Calculated properties

amorphous In-Ga oxide (In:Ga = 3:1), O atom (bonded to 4 In; 2.72 Å from the defect) at an O vacancy with one H 3.2 Å away (charge -1; as H on metal; the missing O was bonded to 4 In; the metals nearest to the vacant site are In at 1.8 Å, In at 1.8 Å, In at 2.4 Å, In at 3.8 Å and In at 3.8 Å) | r2SCAN (remark: not checked against measurements; a learned potential made the glass; metals trap two of the electrons, and in HSE06 such forms are almost never as stable as charge +1; without the cell's charged background, about 0.2 eV higher per unit of positive charge; with the core hole its sign may differ) | O 1s binding energy shift without final-state effects, relative to the O average in the defect-free film: -0.56 eV | initial-state O 1s core-level binding energy shift relative to the same atom in the defect-free structure: -0.36 eV
H interstitial near the interface between HfO2/SiO2 and Si0.5Ge0.5(001) strained to Si, 0.6 Å into the amorphous SiO2 from interface 1, the upper (001) face of Si0.5Ge0.5 against SiO2, bonded to 1 Ge + 1 Si at charge +1, bonded to 1 Si at charge -1, Fermi level at the VBM of Si0.5Ge0.5, against H2 molecules | r2SCAN (remark: one site in one model; its rebonding leaves an atom further out short of a bond; not checked against measurements) | formation energy, charge state 0: 1.08 eV | formation energy, charge state -1: 1.28 eV
Sn in place of one Si atom 2.8 Å below the Si/Ti-terminated C54-TiSi2(131) surface, axes a < b < c | RPBE on rescaled rev-vdW-DF2 geometries (remark: the same calculation in rev-vdW-DF2 missed its lab check on pure metals) | energy to substitute tin for silicon, with solid α-tin and solid silicon as reservoirs: 1.49 eV | ΔE_seg (this site minus the equivalent site at 4.6 Å depth): 0.06 eV
clean platinum (111) surface, ordered monolayer of the alkyne C12H5F17 (R-C≡CH → RCC* + ½ H2, R = 1H,1H,2H,2H-perfluorodecyl), Γ = 3 molecules nm⁻², 1/cell | rev-vdW-DF2 (remark: this kind of calculation missed its lab check) | monolayer thickness (top atom of the uncoated surface to top atom of the molecules, excluding H): 12.2 Å
α-cristobalite SiO2(101) with 4.9 single silanols per nm², band of the rock of CH3 bonded to Si (the lower in wavenumber of 2 such; 3 modes per cell) at the reacting site after the step O-H* + SiMe3(NC4H8) → O-SiMe2(NC4H8)* + CH4, 1.6 nm² cell | r2SCAN+rVV10 (remark: such values missed their lab check in r2SCAN+rVV10; the product may have lower forms; less sure, as it couples to atoms that were held) | position of the band's lowest-lying mode in the harmonic approximation: 689 cm⁻¹ | ω_harm (highest mode of the band): 744 cm⁻¹ | ω_harm for an E-field along the surface normal: 721 cm⁻¹ | harmonic wavenumber ν̃ probed by an in-plane electric field: 709 cm⁻¹
(0001) surface of β-Si3N4 bearing 6.0 NH2 and 6.0 NH per square nanometer, band of the rock of CH3 bonded to C (mixed with the twist of CH2 bonded to C and Si; one mode per cell) at the reacting site after the step N-H* + Si(nPr)(OMe)3 → N-Si(nPr)(OMe)2* + MeOH, computational cell 1.5 nm² in area | PBEsol (remark: not checked against measurements; the product may have lower forms; rough, from few k-points) | sum of the two in-plane components of the infrared intensity per cell: 2.3 km/mol
cubic Cu (copper) [#225], interstitial B paired with Mn substituting for Cu, supercell of 108 sites, pair distance 2.06 Å, 4 shared host neighbours, B with 5 neighbouring Cu | r2SCAN | nearest B–Cu separation: 1.91 Å
hydroxylated monoclinic HfO2(-111), with 2.3 terminal OH and 2.3 bridging OH per nm², band of the Hf-O stretch of OH bonded to two Hf (mixed with the Hf-F stretch of F bonded to Hf and W; the higher in wavenumber of 2 such; one mode per cell) at the reacting site after the step O-H* + WF6 → O-WF5* + HF, 1.3 nm² cell | PBEsol (remark: such values missed their lab check in r2SCAN+rVV10; other bonds also changed, which the equation doesn't show; the product may have lower forms; less sure, as it couples to atoms that were held) | wave number (harmonic): 510 cm⁻¹
substitutional carbon (C_Hf) near the interface in an amorphous HfO2-on-SiO2 stack, both layers amorphous, 7-coordinated site (all O) in amorphous SiO2, 0.1 Å away from interface 2 | HISS (remark: one site in one model; includes a wider rearrangement of the stack; not converged with the cell's size; the same calculation in HSE06 missed its lab check) | (0/-2) charge transition level above the VBM of amorphous HfO2: 4.30 eV | (-2/-4) charge transition level above the VBM of amorphous HfO2: 5.39 eV
O-deficient site (V_O) with added H close to the a-La2O3/a-SiO2 interface, z = 0.5 Å into amorphous La2O3, with z = 0 at interface 1 | r2SCAN (remark: one site in one model; not checked against measurements) | energy released on binding a free H atom, with the defect in charge state +1 both before and after: 3.83 eV | binding energy of H relative to a free H atom (positive if bound), Fermi level at midgap of amorphous La2O3: 3.56 eV
unsupported 5-cation-layer slab model of the (111) surface of cubic fluorite CeO2 (Fm-3m), 3 HF adsorbed on each surface per 51 Å² cell | r2SCAN+rVV10 (remark: not checked against measurements) | tensile surface stress along the 7.67 Å in-plane lattice vector (compression negative): -0.40 N/m | surface stress ⊥ 7.67 Å cell edge (+ tensile, − compressive): -0.46 N/m | magnitude of the surface stress f_xy (x along the 7.67 Å cell edge): 0.00 N/m
interstitial oxygen near the SiO2-on-Si0.75Ge0.25(001) interface, Si0.75Ge0.25 strained to Si, located 3.7 Å inside the amorphous SiO2 layer from interface 2, coordinated by 1 O + 1 Si at charge 0 and by 2 Si at charge -2 | HSE06 (remark: one site in one model; the defect moves or rebonds away from this site; its depth differs with its charge; this method missed its lab check) | disproportionation energy U_eff for 2 D^q → D^(q+1) + D^(q−1), q = -1: 0.70 eV
Si-substituted AlAs (F-43m, As-site dopant fraction 6.25%, dopant concentration 1.4×10²¹ cm⁻³), neutral dopants on a regular lattice, r2SCAN cell of the dopant-free crystal, SOC off | LAK on r2SCAN geometries (remark: the same calculation in HSE06 missed its lab check) | plasma effective mass of holes (undoped host, rigid bands, same carrier density): 0.593 mₑ | unscreened intraband plasma energy ħω_p of the dopant-free host with the Fermi level rigidly shifted to the same hole density: 1.78 eV
Hf–O rupture in Hf(OH)3–OZr(OH)3 by HF2⁻ in aqueous medium (cluster model, doped or mixed HfO2), 3 additional explicit water molecules, 1 M etchant, pathway in which the metal first binds the incoming group | PBE0-D3(BJ)/SMD//B3LYP-D4 (remark: this method missed its lab check; includes the metal's uptake of water; the metal may hold too few waters; forms with a further bridge, which can be much lower, were left out) | Gibbs energy ΔG of the post-reactive complex relative to the reactants at infinite separation (25 °C): -121.8 kJ/mol
reaction HCl + Ge(OH)(OGeOH) → GeCl(OH) + Ge(OH)2 in aqueous solution, solutes in molecular (undissociated) form, 1 M in pure water, implicit solvation only | DLPNO-CCSD(T)/CBS//B3LYP-D4 plus ωB97M-V/SMD solvation (remark: checked against only a few measurements) | Gibbs free energy change for the reaction at 25 °C: -42.1 kJ/mol
transition state of the gas-phase protolysis WHCp2Cl + HCl → WCp2Cl2 + H2, along the singlet reaction coordinate | ωB97X-D3(BJ) | d(W–H) of the breaking bond: 2.48 Å | Mayer bond order of the scissile tungsten–hydrogen bond: 0.17 | d(H–Cl) of the breaking bond: 2.24 Å | Mayer bond order of the scissile hydrogen–chlorine bond: 0.03 | W-Cl distance (forming bond): 3.18 Å | Mayer bond order of the developing tungsten–chlorine bond: 0.47
gas-phase dissociative ionization e⁻ + Ti(NMe2)3(OSiH3) → Ti(NMe2)3 + SiH3O⁺ (rearranged) + 2 e⁻ | ωB97M-V//ωB97X-D3(BJ) (remark: not checked against measurements) | thermodynamic threshold energy at 0 K: 11.37 eV
one Cl atom on free-standing monolayer h-BN with a mono-H-terminated tetravacancy (one N and its three neighbours removed, 6 terminated rim atoms), activated complex for permeation | HSE06-D3(BJ) on r2SCAN+rVV10 geometries | total m_spin: 1 μB | computed E_gap(Γ) for a sheet supercell of 74 atoms: 1.05 eV
iodine-assisted abstraction HCOOH* + I* → HCOO* + HI* on Mo(321) precovered with 5.4 I per nm², slab area 1.11 × 10⁻¹⁴ cm² per cell | harmonic transition-state theory on r2SCAN+rVV10//rev-vdW-DF2 (remark: the same calculation in rev-vdW-DF2 missed its lab check on clean surfaces' barriers; the layer rearranges into a higher form than its reference, and a lower one may exist; the path's real top is probably higher; only an estimate, as no saddle converged) | log10 of the forward rate constant in s⁻¹ at 200 °C, per site at unit coverages: 4.9 | log10 of the forward rate constant in s⁻¹ at 300 °C, per site at unit coverages: 6.5 | log10 of the forward rate constant in s⁻¹ at 400 °C, per site at unit coverages: 7.7 | lg(k_rev/s⁻¹) at 300 °C, site-normalised, unit coverages: 9.1
interstitial hydrogen in amorphous indium gallium zinc oxide (In:Ga:Zn = 5:1:6), 162-atom model no. 6 | DD-PBE0 + transition-state theory with r2SCAN prefactors (remark: a learned potential made the glass; the activation energy is too high, to judge by measurements) | log D (base 10, D in cm²/s) for the +1 charge state at 100 °C: -13.8 | log D (base 10, D in cm²/s) for the +1 charge state at 200 °C: -11.3 | log D (base 10, D in cm²/s) for the +1 charge state at 300 °C: -9.7 | log D (base 10, D in cm²/s) for the +1 charge state at 400 °C: -8.7
Si3N4 capped with SiO2, N atom (bonded to 1 H at 1.01 Å and 2 Si at 1.70 Å; 3.1 Å from the defect's centre; 4.2 Å into the amorphous Si3N4 from the interface) at a Si dangling bond (backed by three N) with added Br (charge 0; 2.6 Å into the amorphous Si3N4 from the interface) in a stack | HSE06 ΔSCF (remark: atoms' shifts narrowly missed their lab check; one small model of the interface) | N 1s core-level shift relative to the same atom in the defect-free structure: -0.40 eV
elementary step Ta(CH3OH)(CH3O)4N(ad) → Ta(CH3O)4N(ad) + CH3OH(ad) on ε-TaN(10-11) terminated by N atoms | RPBE//rev-vdW-DF2 (remark: the barrier may be far too high, as the path may not begin at the reactant's lowest pose) | E_TS − E_IS, with the adsorbed reactant as initial state: 0.03 eV
Si2H6 adsorbed on fluorinated rutile TiO2(110), with 5.2 terminal F and 5.2 bridging F per nm², coverage 0.87 per nm², intact | r2SCAN+rVV10 (remark: the surface is metastable, as it has a lower form; at best metastable, as a reacted form is lower in r2SCAN+rVV10) | energy cost of deforming the surface to its adsorbed geometry: 0.00 eV | adsorbate deformation energy: 0.00 eV | interaction energy of the deformed adsorbate and surface: -0.28 eV | non-local van der Waals contribution to the adsorption energy: -0.20 eV
gas-phase dissociative electron attachment e⁻ + SbCl2(NEtMe) → SbCl(NEtMe)⁻ + Cl | PBE0-D3(BJ)//ωB97X-D3(BJ) (remark: not checked against measurements) | thermodynamic threshold energy at 0 K: 2.02 eV
ScF3 (bulk) [Pm-3m], etch reaction ScF3(s) + CF3COOH(g) → ScF2(CF3COO)(g) + HF(g) | RPBE//r2SCAN+rVV10 (remark: only r2SCAN+rVV10 has a lab check's verdict) | total reaction energy per atom removed: 2.29 eV
amorphous Ga-Zn-O with Ga:Zn = 2:1, O atom (bonded to 2 Ga and 2 Zn; 3.70 Å from the defect) at interstitial H (charge +1; as a hydroxyl; nearest metals Ga at 2.3 Å, Zn at 2.4 Å, Ga at 2.5 Å, Ga at 2.5 Å and Zn at 2.6 Å) | r2SCAN (remark: such values missed their lab check; a learned potential made the glass) | NQCC C_Q for ¹⁷O: 3.58 MHz | electric-field-gradient (EFG) asymmetry η: 0.15
pre-reactive complex for the protonolysis reaction Ga(C2H5)3 + PH3 → Ga(C2H5)2(PH2) + C2H6 in the gas phase, in the singlet electronic state | ωB97M-V//ωB97X-D3(BJ) (remark: not checked against measurements) | enthalpy relative to the separated reactants at 298 K: -33.3 kJ/mol
pre-reactive complex for the protonolysis reaction Hf(OH)2I2 + H2O → Hf(OH)3I + HI in the gas phase, in the singlet electronic state | ωB97X-D3(BJ) | ΔS(298 K, 1 bar) relative to separated reactants: -141.7 J/(mol K) | Hirshfeld partial charge summed over the first reactant's atoms: -0.18 e
SrTiO3–CaTiO3 perovskite superlattice with (110) orientation, 1 and 3 cation planes in turn, stress-free, space group Pcc2, pseudocubic axes a ≤ b, single domain at 0 K and fixed strain | r2SCAN+rVV10 with PBEsol's Born charges and ε∞ (remark: this method missed its lab check; the cell is polar, so this may be a frozen ferroelectric's response; omits the quantum motion that keeps real SrTiO3 non-polar) | smallest principal value of the zero-frequency dielectric tensor: 49.6 | intermediate principal static dielectric constant: 164 | ε_static (largest eigenvalue): 167
W(NtBu)2(NMe2)2 adsorbed on 4H-SiC(0001), with one H on each top Si atom, undissociated, 0.64 molecules/nm² | r2SCAN+rVV10 | adsorbate net charge from Bader analysis: -0.02 e | adsorption-induced change in vacuum level, ΔE_vac: -0.10 eV
W (tungsten) [#229], ordered substitutional alloy with Cr occupying 1/16 of the W sites, W15Cr cell in Pm-3m, no net charge, uniaxial-stress tension in [100], other stress components zero | r2SCAN (remark: run without spin, though a magnetic state lies lower at the highest stress) | true stress at 15% tensile strain: 31.5 GPa | true stress at 17.5% tensile strain: 31.1 GPa | true stress at 20% tensile strain: 28.5 GPa
GaSb [F-43m], interstitial F at the Ga core of the 30° Shockley partial, Burgers vector 1/6⟨112⟩, line along ⟨110⟩, glide plane (111), core structure: glide set, with its core atoms paired along the line, one defect per 17.3 Å of line | HSE06 on r2SCAN geometries (remark: the same calculation in r2SCAN missed its lab check in Si; includes the potential of a charged line, which depends on the cell; an electronic state is unsure) | defect–dislocation binding energy at midgap E_F, q = +1 at the core and q = -1 in the bulk, positive for attraction: 1.38 eV